DFT results

With r²SCAN, we obtain for SrZnPoO5 (C2/c, No. 15) a 3d orbital population per Zn atom (occupied states) of 9.9, a VBM-referenced center of mass of the occupied Zn 3d partial DOS of -4.06 eV, a 6p orbital population per Po atom (occupied states) of 1.3, a VBM-referenced center of mass of the occupied Po 6p partial DOS of -4.63 eV, a 2p orbital population per O atom (occupied states) of 5.1 and a VBM-referenced center of mass of the occupied O 2p partial DOS of -1.87 eV.
With r²SCAN, we obtain for Zr3PtCu2Al3 (P-62m) a calculated band-gap energy (incl. SOC) of 0.00 eV.